Computed values

We ran r2SCAN on an O atom (bonded to 2 In and 2 Ga at 1.88 to 2.55 Å) in amorphous InGaZnO4 (cooled at 270 K/ps) (defect-free, quenched sample 3) (remark: such values missed their lab check; a learned potential made the glass) and found that its ¹⁷O quadrupolar coupling constant C_Q is 3.30 MHz and its ηQ is 0.44.